DFT results

DFT-r2SCAN predicts that Ti5In2Sb (space group I4/mmm, #139) has a ρλ product along the least favorable axis of 38.2 ×10⁻¹⁶ Ω m². DFT-r2SCAN predicts that Nb4Pd (space group C2/m) has a ρλ product along the least favorable axis of 12.0 ×10⁻¹⁶ Ω m². DFT-r2SCAN gives Ni2PtAl3 (space group P4/mmm, #123) a ρλ product along the least favorable axis of 10.5 ×10⁻¹⁶ Ω m². DFT-r2SCAN predicts that Ca3Ag6Ga5 (space group Pmmn) has a ρλ product along the least favorable axis of 27.6 ×10⁻¹⁶ Ω m². DFT-r2SCAN gives Sr8Au2Zn (space group C2/m, #12) a ρλ product along the least favorable axis of 46.8 ×10⁻¹⁶ Ω m² and a transport spin polarization Pt of -10 %. DFT-r2SCAN gives Ba3Mg (space group Cmcm, #63) a ρλ product along the least favorable axis of 57.7 ×10⁻¹⁶ Ω m² and a transport spin polarization Pt of -15 %. DFT-r2SCAN predicts that V4W4Mo3 (space group C2/m, #12) has a ρλ product along the least favorable axis of 11.8 ×10⁻¹⁶ Ω m². DFT-r2SCAN predicts that BaZn2 (space group C2/m, #12) has a ρλ product along the least favorable axis of 76.2 ×10⁻¹⁶ Ω m². DFT-r2SCAN predicts that La10Ga3Bi3 (space group P-62m, #189) has a ρλ product along the least favorable axis of 69.9 ×10⁻¹⁶ Ω m². DFT-r2SCAN gives SrPd2Zn3 (space group Cmcm, #63) a ρλ product along the least favorable axis of 39.0 ×10⁻¹⁶ Ω m². DFT-r2SCAN gives Co2Pt (space group I4/mmm, #139) a ρλ product along the least favorable axis of 9.94 ×10⁻¹⁶ Ω m² and a transport spin polarization Pt of 39 %. DFT-r2SCAN predicts that GdNi3Al9 (space group R32, #155) has a ρλ product along the least favorable axis of 34.3 ×10⁻¹⁶ Ω m². DFT-r2SCAN predicts that HoSnGe (space group Cmcm, #63) has a ρλ product along the least favorable axis of 27.7 ×10⁻¹⁶ Ω m². DFT-r2SCAN gives Mg9In2Sn (space group P4/mmm) a ρλ product along the least favorable axis of 12.2 ×10⁻¹⁶ Ω m². DFT-r2SCAN predicts that Ca2Cu3GaGe4 (space group P-4m2, #115) has a ρλ product along the least favorable axis of 83.7 ×10⁻¹⁶ Ω m². DFT-r2SCAN gives SrLaGaGe (space group Amm2, #38) a ρλ product along the least favorable axis of 73.7 ×10⁻¹⁶ Ω m². DFT-r2SCAN predicts that Pt2Ge (space group I4/mmm, #139) has a ρλ product along the least favorable axis of 16.5 ×10⁻¹⁶ Ω m². DFT-r2SCAN predicts that TlMnTeO6 (space group P312, #149) has a ρλ product along the least favorable axis of 60.1 ×10⁻¹⁶ Ω m² and a transport spin polarization Pt of -2 %. DFT-r2SCAN predicts that ordered Ba0.5Sr0.375Ca0.125 (space group C2/m, #12) has a ρλ product along the least favorable axis of 379 ×10⁻¹⁶ Ω m². r²SCAN+rVV10 predicts that Ba8PdGa2 (space group C2/m, #12) has a ρλ product along the least favorable axis of 144 ×10⁻¹⁶ Ω m² and a transport spin polarization Pt of 3 %. DFT-r2SCAN gives ThRh2Ge2 (space group I4/mmm, #139) a ρλ product along the least favorable axis of 17.9 ×10⁻¹⁶ Ω m². DFT-r2SCAN predicts that Ag8Te (space group I4/mmm, #139) has a ρλ product along the least favorable axis of 18.1 ×10⁻¹⁶ Ω m². DFT-r2SCAN gives SrHfPt (space group P4/nmm, #129) a ρλ product along the least favorable axis of 92.3 ×10⁻¹⁶ Ω m². DFT-r2SCAN predicts that Ba2Au6Si3 (space group P-62m, #189) has a ρλ product along the least favorable axis of 23.4 ×10⁻¹⁶ Ω m². DFT-r2SCAN gives LaPtAl2Si (space group I4mm, #107) a ρλ product along the least favorable axis of 23.2 ×10⁻¹⁶ Ω m². DFT-r2SCAN gives La3PdPt2Pb3 (space group P-62m, #189) a ρλ product along the least favorable axis of 39.7 ×10⁻¹⁶ Ω m². DFT-r2SCAN gives Mn3VS8 (space group P6_3mc, #186) a ρλ product along the least favorable axis of 107 ×10⁻¹⁶ Ω m² and a transport spin polarization Pt of 100 %. DFT-r2SCAN predicts that Zr8FeGa2 (space group C2/m, #12) has a ρλ product along the least favorable axis of 31.0 ×10⁻¹⁶ Ω m² and a transport spin polarization Pt of -3 %. DFT-r2SCAN predicts that Cr2RhIr (space group Pmm2, #25) has a ρλ product along the least favorable axis of 18.5 ×10⁻¹⁶ Ω m². r²SCAN+U predicts that Pu2BrF4 (space group R-3m) has a ρλ product along the least favorable axis of 454 ×10⁻¹⁶ Ω m² and a transport spin polarization Pt of 100 %. DFT-r2SCAN predicts that MnSc3N4 (space group Cmmm, #65) has a ρλ product along the least favorable axis of 967 ×10⁻¹⁶ Ω m². DFT-r2SCAN predicts that Sr2Ag7In12 (space group P-6, #174) has a ρλ product along the least favorable axis of 27.3 ×10⁻¹⁶ Ω m².